Calculated properties

Ga on Hf's site in HfZrO4 (P-1) (an ordered alloy) was studied in r2SCAN (remark: this charge state isn't settled), where its shortest Ga–O bond length, q = +1 equals 1.93 angstrom, its off-center displacement of Ga (charge state +1) equals 0.16 angstrom, its shortest Ga–O bond length, q = -3 equals 2.06 angstrom and its off-center displacement of Ga (charge state -3) equals 0.16 angstrom.